Computed values

- orthorhombic Sc$_3$RuGa$_2$Al$_2$Zn in Amm2: DFT-LDA (remark: doubtful: it includes the strain energy of another functional's geometry) energy of mixing ΔE$_{mix}$ (reference states: Sc$_3$RuGa$_2$Al$_3$ and Sc$_3$RuGa$_2$Zn$_3$, both in space group P$\bar{6}$2m) -0.311 meV per atom